compound, space group, case, theory, d_min(B-C) [Å], d_min(B-V) [Å], shortest distance from B to any V site of the undistorted host lattice [Å], jump length λ of the boron atom [Å]
AlV2C, "P6_3/mmc, no. 194", "migration of the B interstitial, at the highest-energy saddle point for 3D diffusion, B coordinated by 2 C and 2 V", r2SCAN, 1.49, 1.86, 1.40, 1.81